Q: What does DFT-PBEsol give for S substituting for Ni at the coincidence interface of Pnma NiSi(010) with Ta-terminated WC-type TaN(0001) (one solute atom per 1.42 nm², matched at 5:19 surface cells, rotated by 7.4°, TaN strained by 3.5% and -3%) (remark: not checked against measurements; an idealized interface, with no sites tried inside the TaN)?
A: The segregation energy at the most stable site, relative to a substitutional site in bulk NiSi (negative = favorable segregation) is -2.65 eV.

Task: estimate the DFT-r2SCAN result for Al substituting for Ni at the (110) twin boundary in MnP-type NiSi (substituting on the most compressed Ni site, one solute atom per 0.68 nm²) (remark: not checked against measurements).
Answer: impurity segregation energy with respect to a substitutional lattice site in bulk NiSi (negative if bound) -0.09 eV

Task: estimate the r2SCAN+rVV10 result for S substituting for Ni at the coincidence interface of Pnma NiSi(010) with two sheets of graphene (substituting for Ni 0.9 Å from the interface plane, one solute atom per 1.13 nm², matched at 4:21 surface cells, rotated by 12.6°, graphene strained by 2.4% and 1%) (remark: not checked against measurements; an idealized interface, with no sites tried inside the graphene; the solute relaxes over 1 Å off that site).
Answer: impurity segregation energy with respect to a substitutional lattice site in bulk NiSi (negative if bound) -4.00 eV